| crystal | system | method | remark | result |
|---|---|---|---|---|
| Si0.5Ge0.5(100)-(2×1), with one Cl on each dimer atom | reaction AsH3 → AsH2* + H*, 1.22 nm² cell | r2SCAN+rVV10 | one random arrangement of the alloy | As–Si separation at the saddle point for the bond that forms 2.37 angstrom; H–Ge separation at the saddle point for the bond that forms 1.95 angstrom; dTS(As–H) of the bond cleaved in the reaction 1.61 angstrom; lower bound on the imaginary frequency of the transition state 790 cm⁻¹ |
| Cl-covered Si(111) | reaction AsH3(g) + Cl* → AsH2* + HCl(g) (exchange with a surface group; the two bonds swap partners) at a surface Si atom, 1.15 nm² cell | r2SCAN+rVV10 | - | saddle-point distance R(As···Si) of the bond formed in the reaction 2.40 angstrom; saddle-point distance R(H···Cl) of the bond formed in the reaction 1.73 angstrom; TS bond length of the scissile As-H bond 1.60 angstrom; TS bond length of the scissile Si-Cl bond 3.33 angstrom; lower bound on the imaginary frequency of the transition state 657 cm⁻¹ |
| clean Si(001)-2×1, with one Sn atom just under the site | reaction AsH3(g) → AsH2* + H* (dissociative adsorption) at the two atoms of one dimer (bare Si and bare Si), 2.36 nm² cell | r2SCAN+rVV10 | - | R(As-Si) in the transition-state geometry, new bond 2.40 angstrom; R(H-Si) in the transition-state geometry, new bond 2.14 angstrom; d(As–H) at the TS (bond cleaved) 1.63 angstrom; lower bound on the imaginary frequency of the transition state 843 cm⁻¹ |
| clean Si(001)-(2×1) with one C substituted at the closest like top-layer site that is not bonded to the reaction site | reaction AsH3(g) → AsH2* + H* (dissociative adsorption) at the two atoms of one dimer (bare Si and bare Si), 2.36 nm² simulation cell | r2SCAN+rVV10 | - | R(As-Si) in the transition-state geometry, new bond 2.41 angstrom; R(H-Si) in the transition-state geometry, new bond 2.15 angstrom; d(As–H) at the TS (bond cleaved) 1.63 angstrom; lower bound on the imaginary frequency of the transition state 852 cm⁻¹ |